DFT results

rhombohedral Ru2Ra2O7 (R-3m) by r²SCAN → theoretical density 7.92 g/cm3, energy above the convex hull of competing phases 298 meV/atom, cohesive energy (E_coh) 4.80 eV atom⁻¹